{"compound": "La4NPTe2", "space_group": "#10", "method": "r2SCAN+rVV10", "bulk resistivity times mean free path along the axis where the product is largest [×10⁻¹⁶ Ω m²]": 71.2}
{"compound": "Nb12Ga3Ge", "space_group": "Pmmm", "method": "r²SCAN", "bulk resistivity times mean free path along the axis where the product is largest [×10⁻¹⁶ Ω m²]": 9.91}
{"compound": "Ir6Si4Sr", "space_group": "#187", "method": "r²SCAN", "bulk resistivity times mean free path along the axis where the product is largest [×10⁻¹⁶ Ω m²]": 24.5}
{"compound": "GaMg2P2Rh5", "space_group": "#127", "method": "r²SCAN", "bulk resistivity times mean free path along the axis where the product is largest [×10⁻¹⁶ Ω m²]": 45.5}